Within GFN1-xTB (tight binding), Mo$_4$S$_3$Se$_5$ (P3m1) (-0.8% biaxial strain in the (0001) plane) (remark: doubtful: it relaxed to a cell whose proportions differ from the given one's by over 8%) is found to have a strain energy E$_s$ of 1.299 meV/atom and a mean in-plane stress σ$_∥$ (positive = tensile) of -1.360 GPa.
HgV$_2$P$_4$O$_{14}$ (P$\bar{1}$) (-2% biaxial strain in the (010) plane) was studied in DFT (PBE) (remark: doubtful), where its strain energy E$_s$ equals 4.440 meV/atom and its mean in-plane stress σ$_∥$ (positive = tensile) equals -2.378 GPa.